First-principles data

r2SCAN+rVV10 gives InGeAsO6 (space group P321, #150) an energy separation to the next conduction band at the CBM of 2.71 eV, a minimum splitting between the top two valence bands near the VBM of 0.00 eV, a smallest principal effective mass of holes of 4.98 m₀, a largest principal effective mass of holes of 7.07 m₀, an abs(E_v↑ − E_v↓) of 0.00 eV and an energy separation to the next band at the valence band maximum of 0.18 eV. r2SCAN meta-GGA gives MnCo5Pt4 (space group C2/m) a maximum atomic magnetic moment μ_max of 3.84 μ_B, a saturation magnetic polarisation J_s of 1.35 T, a magnitude of the spin polarisation P at the Fermi energy of 55 % and a min(E_non-FM) − E_FM of 20 meV per magnetic atom. DFT (PBEsol) predicts that CaCdNb2O7 (space group Ima2, #46) has a volumetric mass density of 5.33 g/cm^3 and a formation energy ΔE_cp relative to the most competing phases of 15 meV atom⁻¹. DFT (PBEsol) gives ZrAl2Ge (space group I4/mmm, #139) (compare: mixture) a V_0 (PBEsol) of 17.04 A^3/atom and an E_f (PBEsol) of -0.505 eV atom⁻¹. HSE06 hybrid DFT predicts that WFeSi (space group F-43m, #216) has a theoretical E_g^dir of 1.43 eV. r2SCAN, for its lowest face gives Ti11Hg2Pb2B16 (space group P-6m2, #187) a surface energy of 0.14 J/m² and a Φ of 4.50 eV. r2SCAN with the RPA's correction predicts that a neutral vacant O site in CaPtSiO5 (space group C2/c, #15) has a RPA-corrected E_f(V_O) of 2.09 eV. r2SCAN+rVV10 predicts that Y2ZrO4F2 (space group P-3m1) has a volumetric mass density of 5.58 g/cm^3, a formation energy ΔE_cp relative to the most competing phases of 45 meV atom⁻¹ and an E_coh per atom of 7.16 eV atom⁻¹. r2SCAN+rVV10 gives EuHg4P12Te (space group P-6, #174) a bulk modulus K of 37 GPa. r2SCAN+rVV10 gives Cs5Ba4Ca10Sn5As4 (space group P4mm, #99) (remark: the magnetic order is undecided) a maximum atomic magnetic moment μ_max of 0.12 μ_B, a saturation magnetic polarisation J_s of 0.01 T and a magnitude of the spin polarisation P at the Fermi energy of 30 %. r2SCAN meta-GGA gives Ba3Ti2Nb2O12 (space group R3m, #160) a volumetric mass density of 5.63 g/cm^3, a formation energy ΔE_cp relative to the most competing phases of 50 meV atom⁻¹ and an E_coh per atom of 6.51 eV atom⁻¹. r2SCAN+rVV10 gives NaLaSe2 (space group C2/m, #12) a theoretical E_g^dir of 2.18 eV. r2SCAN+rVV10 predicts that CdI2-type GeI2 (space group P-3m1) has a rigidity modulus of 11 GPa and an elastic modulus (E) of 27 GPa. r2SCAN+U gives Ni19OsO20 (space group P-1, #2) a maximum atomic magnetic moment μ_max of 1.66 μ_B, a saturation magnetic polarisation J_s of 0.03 T, a magnitude of the spin polarisation P at the Fermi energy of 48 % and a min(E_non-FM) − E_FM of -86 meV per magnetic atom. r2SCAN meta-GGA gives the (111) surface of Ca4MgNi (space group F-43m) (another cut, no spin) a surface energy σ of 0.63 J/m². HSE06+D3 gives As15Te2S16Br15 (space group P1, #1) an E_f of -0.26 eV atom⁻¹. r2SCAN meta-GGA predicts that Ti9Fe4Ir3Bi2 (space group P4mm) (remark: with spin-orbit coupling) has a formation energy ΔE_cp relative to the most competing phases of 72 meV atom⁻¹. r2SCAN meta-GGA gives Th2HfTaON5 (space group Pc, #7) a theoretical E_g^dir of 2.01 eV. r2SCAN meta-GGA gives Rh5IrSe8 (space group P2/m, #10) an E_f of -0.47 eV atom⁻¹. r2SCAN meta-GGA gives Zn2GaTaN4 (space group Pbca, #61) a bulk modulus K of 167 GPa. r2SCAN meta-GGA predicts that Mg2NiRhAs2 (space group Pmn2_1, #31) has an atomic volume of 15.7 A^3/atom. r2SCAN meta-GGA gives silicon ditelluride (space group I-42d, #122) a r2SCAN high-frequency relative permittivity of 8.13. r2SCAN meta-GGA predicts that Pd5Tl3 (space group P-3m1, #164) has an E_f of -0.19 eV atom⁻¹. r2SCAN meta-GGA gives the (100) surface of BiCu16Hg8Si7Te31I (space group Cm, #8) (remark: may be polar) a surface energy σ of 0.34 J/m². HSE06 hybrid DFT gives GdAg24AlRh6F48 (space group P1, #1) a theoretical band gap of 2.77 eV. r2SCAN+rVV10 predicts that Be2Ge3As2Te (space group P-4m2, #115) has an E_f of -0.22 eV atom⁻¹. r2SCAN meta-GGA gives Tc3Si (space group P4_2/n, #86) an E_f of -0.30 eV atom⁻¹. r2SCAN meta-GGA predicts that ZrNi4In (space group F-43m, #216) has a volumetric mass density of 9.06 g/cm^3, a formation energy ΔE_cp relative to the most competing phases of -13 meV atom⁻¹, an E_coh per atom of 4.83 eV atom⁻¹ and an electronic density of states at the Fermi level N(E_F) of 0.79 per eV per atom. r2SCAN+U+rVV10 predicts that Mn2Si4O11 (space group P-1, #2) has a volumetric mass density of 2.86 g/cm^3 and a formation energy ΔE_cp relative to the most competing phases of 122 meV atom⁻¹. r2SCAN meta-GGA predicts that ZrAl (space group P4/mmm, #123) has an E_f of -0.48 eV atom⁻¹. Measurements on ZrAl (Cmcm) find a formation enthalpy of -0.44 eV/atom. r2SCAN meta-GGA gives CdAl2GeAs4 (space group P-42m, #111) a volumetric mass density of 4.66 g/cm^3, a formation energy ΔE_cp relative to the most competing phases of 54 meV atom⁻¹, an E_coh per atom of 3.29 eV atom⁻¹ and an electronic density of states at the Fermi level N(E_F) of 0.01 per eV per atom. r2SCAN meta-GGA predicts that a neutral vacant Cd site in Cd5OS4 (space group I-4m2, #119) (Cd-rich) has a formation energy E_f of 3.81 eV.